Simulation summary

Calculations on Al3Ag4La in R-3m, no. 166 with PET-OMat-S (machine-learned potential) yield a softest optical mode frequency at q = 0 (negative if unstable) of 56.70 1/cm. With SevenNet-l3i5 (machine-learned potential), we obtain for WTi5ZrN7 in R3m a softest optical mode frequency at q = 0 (negative if unstable) of 52.19 1/cm. With CHGNet 0.3.0+D3(BJ) (machine-learned potential), we obtain for C4H21NO6 in P21/m, no. 11 a softest optical mode frequency at q = 0 (negative if unstable) of 36.98 1/cm. With PET-OMat-S (machine-learned potential), we obtain for Mg4MnSTe4 in I-4 a softest optical mode frequency at q = 0 (negative if unstable) of 59.27 1/cm. With SevenNet-0 (machine-learned potential), we obtain for ZrGeO4 in Pmmm a softest optical mode frequency at q = 0 (negative if unstable) of -59.16 1/cm. With DFT-PBEsol, we obtain for VIn3O4 in Imm2, no. 44 a softest optical mode frequency at q = 0 (negative if unstable) of 16.10 1/cm. With PET-OMat-S (machine-learned potential), we obtain for ZrHfSiSe6 in P3m1, no. 156 a softest optical mode frequency at q = 0 (negative if unstable) of -108.4 1/cm. Calculations on Sc3C2 in R-3m with MACE-MPA-0 (machine-learned potential) yield a softest optical mode frequency at q = 0 (negative if unstable) of 114.1 1/cm. Calculations on AlCd3Pd4 in I4/mmm, no. 139 with DFT-PBEsol yield a softest optical mode frequency at q = 0 (negative if unstable) of 92.71 1/cm. Calculations on ordered Sr0.8Ba0.2S in I4/mmm, no. 139 with DFT-PBEsol yield a softest optical mode frequency at q = 0 (negative if unstable) of 45.41 1/cm, a mean electronic dielectric constant ε∞ of 4.899, a directionally averaged long-wavelength refractive index of 2.213 and an optical birefringence (extraordinary minus ordinary) of -0.001. With PET-OMat-S+D3(BJ) (machine-learned potential), we obtain for C6H2Cl2O4 in P21/c, no. 14 a softest optical mode frequency at q = 0 (negative if unstable) of 60.88 1/cm. With PET-MAD-S 1.6 (machine-learned potential), we obtain for TaSiC2 in P-4m2, no. 115 (on the lattice of TiSiC2) a softest optical mode frequency at q = 0 (negative if unstable) of 246.3 1/cm. Calculations on Zn6SSe2Te3 in Pmm2, no. 25 with DFT-r2SCAN yield a softest optical mode frequency at q = 0 (negative if unstable) of 42.46 1/cm, a mean electronic dielectric constant ε∞ of 7.058 and a directionally averaged long-wavelength refractive index of 2.657. Calculations on Al2InVCa2S8 in P-42m, no. 111 with DFT-PBEsol yield a softest optical mode frequency at q = 0 (negative if unstable) of 69.50 1/cm. Calculations on Cu4Cr in I4/m, no. 87 with SevenNet-l3i5 (machine-learned potential) yield a softest optical mode frequency at q = 0 (negative if unstable) of 131.0 1/cm. With MACE-MPA-0 (machine-learned potential), we obtain for AgRu8 in I4/mmm, no. 139 a softest optical mode frequency at q = 0 (negative if unstable) of 95.45 1/cm.